{"formula": "loss of one F atom from adsorbed MoF2 to the Mo(110) surface, leaving MoF* and F*, at an oxygen precoverage of 6.2 atoms per nm²", "case": "1.12 nm² cell", "xc": "rev-vdW-DF2", "remark": "the layer rearranges into a higher form than its reference, and a lower one may exist", "Mo-F bond length in the transition state (breaking bond) [Å]": 2.64, "ν‡ (magnitude of the imaginary frequency, fixed slab) [1/cm]": 157, "net Bader charge on the adsorbate in the activated complex [e]": -0.29, "change in forward activation energy on including zero-point energy [eV]": -0.02}
{"formula": "the reaction MoNF* → MoN* + F* on Mo/N-terminated β-Mo2N(001)", "xc": "rev-vdW-DF2", "Mo-F bond length in the transition state (breaking bond) [Å]": 2.85, "ν‡ (magnitude of the imaginary frequency, fixed slab) [1/cm]": 54, "net Bader charge on the adsorbate in the activated complex [e]": -1.17, "change in forward activation energy on including zero-point energy [eV]": -0.04}